[DD-RSH-CAM] TeSe5 (C2), Te vacancy (remark: From another starting structure this defect rearranged the whole cell, so a lower form exists, its energies are upper limits, and its levels may be wrong): (2-/-) CTL above the VBM = 0.74 eV, (2-/-) CTL below the CBM = 0.61 eV
[r2SCAN with HSE06 band edges] Zn2Si2As3P (C2), P vacancy (remark: further charges may be stable): (-/+) CTL above the VBM = 0.78 eV, (-/+) CTL below the CBM = 1.01 eV, (2-/-) CTL above the VBM = 1.45 eV, (2-/-) CTL below the CBM = 0.34 eV
[HSE06] m-HfO₂, lanthanum-on-hafnium substitution neighboring a sulfur-on-oxygen substitution (remark: a level of La_Hf–S_O may be missing): binding energy (energy released on pairing) for (La_{Hf}–S_{O})⁺ from La_{Hf}⁻ + S_{O}²⁺ = 0.99 eV, binding energy (energy released on pairing) for (La_{Hf}–S_{O})⁻ from La_{Hf}⁻ + S_{O}⁰ = 0.44 eV
[r²SCAN] BaPtZnSn₂ (P4/nmm, no. 129), (001) surface, top layer half a layer of Ba, then Sn: workfunction = 2.50 eV
[r2SCAN+rVV10] Ni₀.₂₅Pd₀.₇₅Te₂ (P3̄m1, no. 164), random substitutional alloy: volume = 24.1 Å³ per atom
[r²SCAN] CrIr₃ (Pm3̄m, no. 221), (110) surface, top layer half a layer of Ir, then CrIr: workfunction = 4.75 eV
[r2SCAN with HSE06 band edges] monoclinic Sr₂CaWO₆, hydrogen interstitial defect, at the chemical potential limit most favorable to the defect (remark: further charges may be stable): defect formation energy at the valence band maximum (q = +1) = -2.04 eV, defect formation energy at the valence band maximum (q = 0) = 1.76 eV, defect formation energy at the valence band maximum (q = -1) = 6.62 eV
[r2SCAN+rVV10] spinel CdSc₂Se₄, self-trapped hole (STH) (remark: no self-trapped carrier was found): trapping energy E_trap = 0.00 eV